Simulation summary

At the r2SCAN meta-GGA level, Fr2LaInI6 (Fm-3m) shows a ΔHf of -1.6 eV per atom.
At the r2SCAN meta-GGA level, La3RuZn2 (P4/mmm) ((001) plane strained biaxially by -0.8%) (remark: without LO-TO splitting) shows a highest optical phonon frequency at Γ of 129 cm^-1.